{"formula": "Bi2InSbSe6", "sg": "Pm", "xc": "LDA", "formation enthalpy [eV/atom]": -0.30}
{"formula": "Hf4SbC2As", "sg": "P-6m2", "xc": "LDA", "cell volume per atom [Å^3/atom]": 15.9}